{"compound": "orthorhombic Cd2SnO4", "system": "electrons in the conduction band", "method": "HSE06 with spin–orbit coupling", "thermopower S with 1e+18 carriers/cm³ at 900 K [μV K⁻¹]": -434, "thermopower S with 1e+19 carriers/cm³ at 900 K [μV K⁻¹]": -242, "thermopower S with 1e+20 carriers/cm³ at 900 K [μV K⁻¹]": -87}